First-principles data

DFT (r2SCAN) gives CoIrGe2 (space group P21) (+1.6% uniaxial strain along [001]) a near-Fermi-level density of states (DOS, window half-width ≈ 0.2 eV) of 0.335 states/eV per atom, a ΔE vs. the undeformed cell of 0.784 meV atom⁻¹ and a uniaxial stress (+ tensile, − compressive) of 1.179 GPa.
rev-vdW-DF2 gives MoSSe₃Te₂W₂ (space group P1, triclinic) (ordered P1 structure with 46% unlike-atom pairs) a cell volume per atom of 21.9 Å^3/atom.
rev-vdW-DF2 predicts that F₃NS (space group Pnma, orthorhombic) (remark: doubtful: two programs disagree under rev-vdW-DF2) has a cell volume per atom of 15.6 Å^3/atom.
PET-MAD-S 1.6 (machine-learned potential) predicts that Pb₃Se₃SnTe (space group Amm2, orthorhombic) (-1% (001) biaxial strain) has a cell volume per atom of 30.1 Å^3/atom.